* intermetallic Co<sub>2</sub>Ni<sub>12</sub>CuAg (Cmmm): PBEsol net magnetic moment μ 0.65 μB per atom
* potassium iridium selenide (KIrSe<sub>2</sub>) (P-3m1): GAM bulk modulus B<sub>0</sub> 52 GPa
* Sn8Ge3Pb5 (Pm): r²SCAN volume per atom 34.9 Å3/atom
* Ga<sub>2</sub>NSb (P3m1), at a pressure of 10 GPa: r²SCAN volume per atom 16.7 Å3/atom
* calcium indium telluride (CaIn<sub>2</sub>Te<sub>4</sub>) (I422): HSE06 bulk modulus B<sub>0</sub> 26 GPa
* C<sub>24</sub>H<sub>10</sub>F<sub>24</sub>N<sub>10</sub>Rh<sub>2</sub> (P-1): rVV10 (remark: without LO-TO splitting) highest-frequency Γ mode without LO–TO splitting 3222 cm-1
* chromium(III) chloride (Pm-3m), lattice parameters set to MoCl<sub>3</sub> values: r²SCAN ⟨d<sub>NN</sub>⟩ 2.387 Å, avg. NN distance at the Cr site (6 neighbors) 2.387 Å
* Hg2AlBi5 (Cm), on the lattice of Hg2InBi5: LDA (remark: doubtful: it relaxed to a cell whose proportions differ from the given one's by over 8%) density of states within about 0.2 eV of the Fermi energy 0.469 states/eV per atom